According to HSE06, Li at an interstitial site neighboring substitutional In on the Hf site in monoclinic hafnia (P21/c) (charge -1, spin 1/2, about C1 symmetry, nucleus: O with 4 Hf at 2.12 to 2.28 Å, 2.14 Å from the atom with the most spin) (remark: this charge is never the stable one) has an isotropic part of the ¹⁷O hyperfine tensor of -0.70 MHz, an anisotropic ¹⁷O hyperfine coupling constant b (A∥ = a + 2b) of -6.84 MHz, a ¹⁷O nuclear quadrupole coupling e²Qq/h of -0.51 MHz, an EFG asymmetry parameter η of 0.29, an integrated spin magnetization in the atom's Voronoi volume of 0.085 electrons and a spin-up minus spin-down p occupation in the atom's PAW sphere of 0.017 electrons.

At the PBEsol on HSE06 geometries level, Ta at an interstitial site in sapphire (aluminum oxide) (charge +2, spin 1/2, about Ci symmetry, nucleus: O with 4 Al at 1.88 to 2.20 Å and 1 Ta at 2.11 Å, 2.11 Å from the atom with the most spin, mean of 2 alike) (remark: this charge is never the stable one) shows an isotropic part of the ¹⁷O hyperfine tensor of 1.74 MHz, an anisotropic ¹⁷O hyperfine coupling constant b (A∥ = a + 2b) of -5.68 MHz and an integrated spin magnetization in the atom's Voronoi volume of 0.059 electrons.